glassy Ga$_2$O$_3$, Ga atom (neighbours O at 1.84, 1.84 and 1.85 Å; nearest metal Ga at 3.03 Å; 1.67 Å from the defect) with the most spin in its sphere at an O vacancy (charge +1; the missing O was bonded to 3 Ga; nearest metals Ga at 1.7 Å, Ga at 1.9 Å, Ga at 2.1 Å, Ga at 3.0 Å and Ga at 3.5 Å)
functional: LAK on r²SCAN geometries
remark: not checked against measurements; a learned potential made the glass; the isotropic part lacks core polarization; this form is never the stable one in HSE06
isotropic ⁶⁹Ga hyperfine coupling: 1723 MHz
principal ⁶⁹Ga hyperfine value (smallest in size): 1656 MHz
principal ⁶⁹Ga hyperfine value (middle in size): 1659 MHz
principal ⁶⁹Ga hyperfine value (largest in size): 1854 MHz

a-InGaZnO$_4$ obtained at a quenching rate of 270 K ps⁻¹, Ga atom (neighbours O at 1.84, 1.85, 1.85 and 1.90 Å; nearest metal Ga at 3.05 Å; 4.12 Å from the defect) at an O vacancy (charge +1; the missing O was bonded to 1 In, 1 Ga and 2 Zn; nearest metals Ga at 1.6 Å, Zn at 2.1 Å, In at 2.3 Å, Zn at 2.7 Å and Ga at 3.4 Å)
functional: LAK on r²SCAN geometries
remark: not checked against measurements; a learned potential made the glass; the structure isn't a minimum in HSE06; the isotropic part lacks core polarization; this form is never the stable one in HSE06
isotropic ⁶⁹Ga hyperfine coupling: 56.6 MHz
principal ⁶⁹Ga hyperfine value (smallest in size): 51.8 MHz
principal ⁶⁹Ga hyperfine value (middle in size): 52.2 MHz
principal ⁶⁹Ga hyperfine value (largest in size): 65.7 MHz